Simulation summary

LaGaSe2 (P21), +2% isotropic strain within the (001) plane; r²SCAN; total energy per atom referenced to zero strain 7.371 meV/atom; average of the two in-plane principal stresses (tension taken as positive) 2.266 GPa
rutile germanium dioxide (P42/mnm), uniaxial [110] strain of +2.4%, laterally clamped; GGA-PBEsol; total energy per atom referenced to zero strain 7.174 meV/atom; σ (uniaxial, tension positive) 10.17 GPa
Cd2Hg2ZnSe5 (Cm), +1.5% biaxial strain in the (001) plane, other dimensions held; Stillinger-Weber (force field); total energy per atom referenced to zero strain 4.772 meV/atom; average of the two in-plane principal stresses (tension taken as positive) 1.851 GPa
AgCu2PS4 (Pmn21), uniaxial [010] strain of +2.4%, laterally clamped; BEEF-vdW; total energy per atom referenced to zero strain 2.875 meV/atom; σ (uniaxial, tension positive) 2.094 GPa